Calculated properties

- Sc2Zr2FeRuCo2 (space group I4mm), +2.4% biaxial strain in the (001) plane: AM05 volume 15.9 A^3/atom
- tetragonal Sc₃FeRh₂ (space group P4/mmm): PET-OMat-S (machine-learned potential) lowest zone-center optical phonon frequency (negative if imaginary) 85.07 1/cm
- orthorhombic SrPAs (space group Cmcm): GGA-PBEsol (remark: without LO-TO splitting) highest Γ-point phonon frequency 237 1/cm
- TiAl2 (space group Cmmm), +4.5% shear strain between [100] and [001]: HSE (remark: without LO-TO splitting) highest Γ-point phonon frequency 378 1/cm